crystal; system; theory; remark; isotropic ⁵⁷Fe hyperfine coupling constant A_iso [MHz]; iron-57 axial hyperfine constant (A∥ − A_iso)/2 [MHz]
gallium nitride; As_N-Fe_Ga pair, charge +2, spin 5/2, about Cs symmetry, nucleus: Fe with 3 N at 1.91 Å and 1 As at 2.32 Å, part of the defect and with the most spin; HSE06; "transition-metal guests' couplings missed their lab check; a state with opposed spins is lower; not HSE06's ground state; the orbital term is left out, and may be large"; -9.02; -2.30